At the PBEsol level, the platinum indium silicide Pt5InSi in P4/mmm shows a formation energy per atom of -0.6 eV per atom.